tetragonal Sc4Co (space group I4/m) by MACE-MPA-0 (machine-learned potential) => volume per atom 20.9 Å³ per atom
orthorhombic Y2ZnSi2 (space group Immm) by HSE06 => volume per atom 20.3 Å³ per atom
monoclinic Cu2ZnSiSSe3 (space group Cm), (001) plane strained biaxially by +0.8% by PBE0 => volume per atom 20.7 Å³ per atom
BaIn2Ga2 (space group I4/mmm), at 4 GPa by PBEsol => volume per atom 23.4 Å³ per atom
orthorhombic InBP2 (space group Pmc2_1) by PBEsol+D3(BJ) => volume per atom 17.0 Å³ per atom
orthorhombic Mg2Cd2HgTe5 (space group Imm2), (100) plane strained biaxially by +1.6% by PBEsol => volume per atom 34.5 Å³ per atom
cubic Mo3Cu (space group Pm-3n) by mBEEF => volume per atom 14.3 Å³ per atom
Ga3B4P7 (space group I-4m2) by r2SCAN => volume per atom 15.0 Å³ per atom